Simulation summary

Ti4MoIr5 [P4/mmm], (101) surface plane, slab thickness = 8.5 Å by HSE06 hybrid DFT => calculated band gap 0.0 eV